Computed values

Si(100)-(2×1) with coadsorbed NH2 and H (one pair per dimer, all NH2 along one edge of the dimer row), gain peak (mostly the antisymmetric N-H stretch of NH2 bonded to Si) in the infrared difference spectrum (after less before, reacting groups only, field normal to the surface, 20 cm-1 line width) of the step N-H* + MoO2Cl2 → N-MoO2Cl* + HCl, cell covering 1.2 square nanometres by r2SCAN+rVV10 (remark: not checked against measurements; this method's intensities are noisy on Si and Ge, and weak ones by twofold or more; the product may have lower forms) => infrared intensity gained (per cell, as that of one line of the same height) 2.3 km/mol
amorphous SiO2 surface with 4.1 OH groups per nm², gain peak (mostly the rock of CH3 bonded to C) in the infrared difference spectrum (after less before, reacting groups only, field normal to the surface, 20 cm-1 line width) of the step O-H* + Hf(NEtMe)4 → O-Hf(NEtMe)3* + HNEtMe, cell covering 1.5 square nanometres by r2SCAN+rVV10 (remark: not checked against measurements; one small patch, and a learned potential made the glass; the product may have lower forms) => infrared intensity gained (per cell, as that of one line of the same height) 20 km/mol
hydroxylated α-Al2O3(0001) surface with 15.3 bridging OH groups per nm², gain peak (mostly the O-H stretch of weakly hydrogen-bonded OH bonded to two Al; the lower in wavenumber of 2 such) in the infrared difference spectrum (after less before, reacting groups only, field normal to the surface, 20 cm-1 line width) of the step O-H* + SiMe2(NMe2)2 → O-SiMe2(NMe2)* + HNMe2, cell covering 1.4 square nanometres by r2SCAN+rVV10 (remark: not checked against measurements; the product may have lower forms) => infrared intensity gained (per cell, as that of one line of the same height) 12 km/mol
HfO2(-111) (monoclinic, hydroxylated, terminal OH 2.3/nm², bridging OH 2.3/nm²), gain peak (mostly the bend of CH bonded to two C; the 2nd highest in wavenumber of 3 such) in the infrared difference spectrum (after less before, reacting groups only, field normal to the surface, 20 cm-1 line width) of the step OH* + aniline → NHPh* + H2O, cell covering 1.3 square nanometres by r2SCAN+rVV10 (remark: not checked against measurements; the product may have lower forms) => infrared intensity gained (per cell, as that of one line of the same height) 1.2 km/mol
otherwise H-covered Ge(110), gain peak (mostly the symmetric C-H stretch of CH3 bonded to Si) in the infrared difference spectrum (after less before, reacting groups only, field normal to the surface, 20 cm-1 line width) of the step SiH3CH3(g) → SiH2CH3* + H* (at two bonded surface atoms (bare Ge and bare Ge)), 1.4 nm² cell by r2SCAN+rVV10 (remark: not checked against measurements; this method's intensities are noisy on Si and Ge, and weak ones by twofold or more; the product may have lower forms) => infrared intensity gained (per cell, as that of one line of the same height) 1.7 km/mol
(0001) surface of β-Si3N4 bearing 6.0 NH2 and 6.0 NH per square nanometer, gain peak (mostly the bend of CH bonded to two C and Hf) in the infrared difference spectrum (after less before, reacting groups only, field normal to the surface, 20 cm-1 line width) of the step N-H* + HfCp(NMe2)3 → N-Hf(C5H5)(NMe2)2* + HNMe2, cell covering 1.5 square nanometres by r2SCAN+rVV10 (remark: not checked against measurements; the product may have lower forms) => infrared intensity gained (per cell, as that of one line of the same height) 11 km/mol